acid hydrolysis of the Si–Si bond in the silicon cluster model SiH(SiH3)F-SiH3 by H3O⁺ in aqueous solution, 3 additional explicit water molecules, 1 M etchant, associative mechanism / PBE0-D3(BJ)/SMD//B3LYP-D4 (remark: this method missed its lab check; the change with temperature is unreliable; probably too high, as the hydronium must stay beside the bond) / log10 of the Eyring rate per bond in s⁻¹ (80 °C, 1 mol/L of etchant): -11.6 / log10 of the Eyring rate per bond in s⁻¹ (160 °C, 1 mol/L of etchant): -9.1
zircon-type HfSiO4, Co at the Hf position, charge -1, spin 2, about C2v symmetry, nucleus: O with 1 Si at 1.63 Å, 1 Co at 2.07 Å and 1 Hf at 2.23 Å, 2.07 Å from the atom with the most spin, mean of 2 alike / PBEsol on HSE06 geometries / isotropic ¹⁷O hyperfine coupling a: -21.9 MHz / axial ¹⁷O hyperfine coupling b (A∥ = a + 2b): -3.20 MHz / quadrupole coupling eQVzz/h of ¹⁷O: -3.64 MHz / net spin on the atom (in its Voronoi cell): 0.126 electrons
OsAl (Pm-3m), free-standing 0.99 nm diameter [110] nanowire, 24 atoms per repeat, as Al12Os12, 300 K, current along the wire / PBEsol + non-self-consistent spin-orbit coupling on rescaled r²SCAN geometries (remark: not checked against measurements; partly reconstructed from the ideal cut; very sensitive to the Fermi level) / ballistic conductance: 1.38 G₀ / ballistic conductance per cross-sectional area: 0.141 ×10¹⁵ S/m² / ratio to the bulk's ballistic conductance per area: 0.113 / ratio to the bulk's conductivity (at the same constant relaxation time): 0.0281
(0001) face of low quartz (α-SiO2), terminated by geminal silanols at 9.7 per nm², surface O atom (bonded to Si, and to Al of the adsorbate; level with the adsorbate-free surface's top heavy atom) beside reacted Al(NMe2)3 (turned into C6H20AlN3 (with H2 from the slab, on O)), surface coverage 0.70 nm⁻² / PBEsol ΔSCF on r²SCAN+rVV10 geometries (remark: its lab check passed, but had no case like this; other products may be lower) / core-level O 1s binding energy (from the vacuum level of the adsorbate-free surface, calibrated to one measured line): 537.18 eV / core-level O 1s binding-energy shift (relative to the substrate's own line): -0.80 eV
clean Rh(111) single-crystal surface, ordered monolayer of the carboxylic acid C9H18O2 (R-COOH → RCOO* + ½ H2, R = octyl), coverage 4.6 molecules nm⁻², 2 per surface cell / optB88-vdW on rev-vdW-DF2 geometries (remark: this kind of calculation missed its lab check; such changes were mostly too negative; noisy by about 0.05 eV) / change in work function on coating: -1.60 eV
alpha-Al2O3, Te at the O position, spin-polarized, total moment 1 μB at charge state +3 and 0 μB at charge state +2, not the lowest-energy structure but a metastable one at charge state +3 / r2SCAN (remark: one charge is never the lowest (negative U); such values missed their lab check) / relaxation energy (charge +3, from the geometry of charge +2): 1.15 eV / Huang Rhys factor (charge +3, from the geometry of charge +2): 24 / effective phonon energy (charge +3, along the +3/+2 configuration coordinate): 38 meV / relaxation energy (charge +2, from the geometry of charge +3): 1.32 eV / Huang Rhys factor (charge +2, from the geometry of charge +3): 27 / effective phonon energy (charge +2, along the +3/+2 configuration coordinate): 40 meV
gaseous ZrCl2(OiPr), name: dichloro(isopropoxo)zirconium / binary-encounter-Bethe (BEB) theory on G0W0 levels//ωB97X-D3(BJ) (remark: not checked against measurements) / total electron-impact ionization cross section at 50 eV: 20.8 Å² / total electron-impact ionization cross section at 70 eV: 21.8 Å² / total electron-impact ionization cross section at 100 eV: 21.2 Å² / total electron-impact ionization cross section at 200 eV: 16.7 Å² / total electron-impact ionization cross section at 500 eV: 9.72 Å² / total electron-impact ionization cross section at 1000 eV: 5.88 Å²
otherwise hydrogen-terminated Si(111) surface, band of the Si-H stretch of SiH bonded to three Si (2 modes per cell) at the reacting site after the step SiHCl3(g) → SiHCl2* + Cl* (at two neighbouring top atoms (bare Si and bare Si)), 1.2 nm² per periodic cell / rev-vdW-DF2 (remark: not checked against measurements; the product may have lower forms) / infrared intensity (per cell, field normal to the surface): 10 km/mol
Ru(CO)5 adsorbed on Ru(0001) precovered with 7.5 NH per nm², 1.59 nm² cell / RPBE//rev-vdW-DF2 (remark: the same calculation in rev-vdW-DF2 missed its lab check on clean surfaces; a ligand is bound by another atom than usual; an adsorbed state may be short-lived; it may split as it lands; the layer has a lower arrangement that the search missed) / adsorption energy (negative if bound): -1.63 eV / change in adsorption energy from the clean surface (positive if weaker): 0.52 eV
amorphous In-Ga oxide (In:Ga = 3:1), Ga atom (bonded to 5 O at 1.86 to 2.01 Å), defect-free, quenched sample 5 / HSE06 on r²SCAN geometries (remark: such values missed their lab check; a learned potential made the glass) / quadrupole coupling C_Q of ⁷¹Ga: 8.3 MHz
activated complex for fluorine diffusion into the scandium-terminated (010) face of ScSi, axes c < a < b, the most weakly bound atom of an adsorbed layer of 5.2 F atoms/nm² (3 per cell), with the others left on the surface, between its most stable site on the surface and that up to 2.15 Å deep / rev-vdW-DF2 (remark: the saddle leads to a state with another adatom moved) / height of F above the clean surface's top atoms: -0.70 Å / distance from F to the nearest Sc: 1.93 Å / distance from F to the nearest other F of the layer: 3.82 Å / Bader charge of F: -0.85 e
cubic GaP, vacancy on the Ga sublattice neighboring the H interstitial, charge 0, spin 1, about C3v symmetry, nucleus: P with 4 Ga at 2.36 to 2.37 Å, 3.9 Å from the atom with the most spin, mean of 3 alike / PBEsol on HSE06 geometries (remark: the isotropic part lacks core polarization; in a test radical the isotropic part was over 25% off the all-electron value) / isotropic ³¹P hyperfine coupling a: 9.49 MHz / axial ³¹P hyperfine coupling b (A∥ = a + 2b): 6.49 MHz
beta-Si3N4 (P63/m), vacancy of Si next to interstitial H, net spin 0 μB at charge +1 and 1 μB at charge 0, in a metastable form at charge 0 / r²SCAN + one-dimensional multiphonon theory with HSE06 coupling (remark: the same atoms are lower as another defect; the spin is unsure; such values missed their lab check badly, and real capture can be far faster) / direct multiphonon capture cross-section at 300 K (hole capture at charge 0): 4.4e-16 cm²
N on O's site with added H near the interface of amorphous SiO2 on amorphous InGaZnO4, 1.3 Å into the amorphous InGaZnO4 from interface 1 / HISS (remark: one site in one model; includes a wider rearrangement of the stack; the passivant doesn't stay bonded at the defect; its depth differs with its charge; not checked against measurements) / binding energy (positive if bound) relative to a free H atom (charge +2 before and after): 4.30 eV
wurtzite AlN, Ca at the Al position, charge 0, spin 1/2, about Cs symmetry, nucleus: Al with 4 N at 1.86 to 1.94 Å, 1.94 Å from the atom with the most spin / r²SCAN on HSE06 geometries / quadrupole coupling eQVzz/h of ²⁷Al: 8.43 MHz / net spin on the atom (in its Voronoi cell): -0.002 electrons
reaction of the F⁻ ion with SiH(SiH3)2-H (a cluster model of Si) in water that breaks the Si-H bond, no explicit water beyond the model, etchant concentration 1 mol·L⁻¹, associative mechanism / LC-ωPBE-D3(BJ)/SMD//B3LYP-D4 (remark: this method missed its lab check; the change with temperature is unreliable; rough, as its top isn't a saddle; with so few waters the barrier may be far off) / log10 of the Eyring rate per bond in s⁻¹ (80 °C, 1 mol/L of etchant): -0.1
freestanding (001)-oriented HfO2 thin film 2 cation layers thick, cut from the ferroelectric orthorhombic Pca2_1 phase, polar c axis, coverage of 2 H2O per 26 Å² on each face / HSE06 on r²SCAN+rVV10 geometries (remark: not checked against measurements; includes the effect of the field from its faces' net charge; it may have no barrier to the lower form; only metastable) / excess energy per surface area (mean of both faces, relative to the crystal and free H2O at 0 K): 0.049 J/m² / energy relative to the bulk monoclinic (P21/c) phase and free H2O at 0 K: 112.6 meV per cation
SiH2(NEt2)2 adsorbed on fluorinated rutile SnO2(110), with 4.7 terminal F and 4.7 bridging F per nm², 0.58 intact molecules per nm² / RPBE-D3//r²SCAN+rVV10 (remark: not checked against measurements; the gap nearly closes, so it's sensitive to the cell and method; depends on the slab's thickness; at best metastable, as a reacted form is lower in r2SCAN+rVV10) / adsorption energy (negative if bound): -1.91 eV
Ta2N (P-31m), Pt interstitial / r2SCAN / Bader charge of Pt: -1.86 e / magnetic moment of Pt: 0 μB / relaxation volume: 22.4 Å³ / shortest Pt-Ta distance: 2.38 Å
one chlorine atom introduced into the amorphous Ir45Ta55 structure, single cell, most stable site, Ta neighbors at 2.41, 2.42, 2.49, 2.52, 2.52, 2.69 Å / r2SCAN (remark: a most stable site has a host atom moved to another place, and a lower one may have been missed; a learned potential made the glass) / vibrational frequency of Cl in the fixed host (lowest of three modes): 242 cm⁻¹ / vibrational frequency of Cl in the fixed host (middle of three modes): 314 cm⁻¹ / vibrational frequency of Cl in the fixed host (highest of three modes): 327 cm⁻¹
interstitial-type H defect near the interface of an orthorhombic Hf0.5Zr0.5O2(100) layer on non-crystalline Al2O3, 3.5 Å into the amorphous Al2O3 from interface 1, bonded to 1 O at charge +1, bonded to 2 Al at charge -1, Fermi level at the VBM of orthorhombic Hf0.5Zr0.5O2, against H2 molecules / HSE06 (remark: one site in one model; its depth differs with its charge; not checked against measurements) / formation energy (charge +1): -3.25 eV
H2O adsorbed on Ir(211) precovered with 1.6 (EtCp) per nm², 1.82 nm² cell / RPBE//rev-vdW-DF2 (remark: the same calculation in rev-vdW-DF2 missed its lab check on clean surfaces; the clean surface's cell may differ in width) / change in adsorption energy from the clean surface (positive if weaker): 0.13 eV
bulk CdTe (F-43m) in which 6.25% of the cadmium sites are occupied by copper (impurity density 9.0×10²⁰ cm⁻³), periodic doping, neutral charge state, lattice vectors held at pristine r2SCAN+rVV10 values, SOC off / TASK on r²SCAN geometries (remark: not checked against measurements) / Fermi level below the valence band edge (undoped host with as many holes in jellium): 0.198 eV
beta-Ga2O3 (C2/m), Fe at the Ga position neighboring Hf at the Ga position, charge +1, spin 5/2, on the Ga site with 6 O at a mean 2.00 Å and the Ga site with 6 O at a mean 2.00 Å, about C1 symmetry, nucleus: Fe with 6 O at 1.92 to 2.18 Å, part of the defect and with the most spin / HSE06 / net spin on the atom (in its Voronoi cell): 4.305 electrons / net s spin on the atom (in its PAW sphere): 0.012 electrons / net p spin on the atom (in its PAW sphere): 0.021 electrons / net d spin on the atom (in its PAW sphere): 4.234 electrons
In-Ga-Zn oxide (amorphous, 3:1:2 metal atomic ratio), In atom (with a share of the trapped electrons; neighbours O at 2.12, 2.13, 2.14 and 2.29 Å; nearest metal Ga at 2.64 Å; 1.69 Å from the defect) at an O vacancy (charge 0; the missing O was bonded to 2 In, 1 Ga and 1 Zn; nearest metals In at 1.7 Å, Ga at 1.8 Å, In at 2.7 Å, Zn at 2.7 Å and Ga at 3.6 Å) / r2SCAN (remark: a learned potential made the glass) / gain of s electrons in the atom's sphere (relative to the same atom without the defect): 0.11
excess Ru atom in non-crystalline TiSi2O6, charge state q = +3, lowest-energy site per supercell, averaged over supercells / r2SCAN (remark: this method missed its lab check; a learned potential made the glass) / distance from Ru to its nearest atom: 1.92 Å
3C-SiC (F-43m), B at the C position neighboring B at the C position, 3C polytype, charge -1, spin 1/2, about C2v symmetry, nucleus: Si with 3 C at 1.89 to 1.90 Å and 1 B at 1.92 Å, 1.92 Å from the atom with the most spin, mean of 4 alike / DD-PBE0 on HSE06 geometries (remark: the isotropic part lacks core polarization) / isotropic ²⁹Si hyperfine coupling a: 13.2 MHz / axial ²⁹Si hyperfine coupling b (A∥ = a + 2b): 0.36 MHz
reaction Hf(MeCp)2(NH3)* → Hf(MeCp)2* + NH3* on Hf/N-terminated HfN(100) / harmonic transition-state theory on RPBE//rev-vdW-DF2 (remark: no saddle, as the path falls straight to the products) / log10 of the forward rate constant in s⁻¹ (200 °C): 12.9 / log10 of the forward rate constant in s⁻¹ (300 °C): 12.9 / log10 of the forward rate constant in s⁻¹ (400 °C): 13.0 / log10 of the backward rate constant in s⁻¹ (300 °C, per site at unit coverages): -1.2
uncovered (110) face of molybdenum, band of the scissor of CH2 bonded to C and three Mo (one mode per cell) at the reacting site after the step ZnEt2 → ZnEt* + Et*, 1.1 nm² per periodic cell / r²SCAN+rVV10 (remark: not checked against measurements; the product may have lower forms) / infrared intensity (per cell, field normal to the surface): 0.9 km/mol
freestanding (101)-oriented Hf0.5Zr0.5O2 thin film 8 cation layers thick, cut from the ferroelectric orthorhombic Pca2_1 phase, 1 NH3 adsorbed for every 37 Å² of each face, alternately stacked Hf and Zr planes, polar direction parallel to c / one-shot HSE06 on r²SCAN+rVV10 orbitals and geometries (remark: not checked against measurements; it may have no barrier to the lower form; sensitive to the arrangement of H; only metastable; the k-mesh can miss a band edge) / electron affinity (from the bulk band edge, polarization's positive face): 0.57 eV / electron affinity (from the bulk band edge, polarization's negative face): 2.45 eV
cubic GaSb, Li at the Ga position / r²SCAN+rVV10 / Bader charge of the Li atom (defect charge -2): 0.83 e
cubic Y2O3, Ge at the Y position neighboring a vacancy on the O sublattice, charge -3, on the Y site with 6 O at 2.25 to 2.33 Å, atom: O with 1 Ge at 1.94 Å and 3 Y at 2.20 to 2.30 Å, 1.9 Å from the defect / r²SCAN ΔSCF (remark: such values missed their lab check) / core-level O 1s binding-energy shift (relative to the perfect crystal): -0.60 eV / initial-state part of the O 1s shift (relative to the perfect crystal): -0.33 eV / final-state (screening) part of the O 1s shift (relative to the perfect crystal): -0.27 eV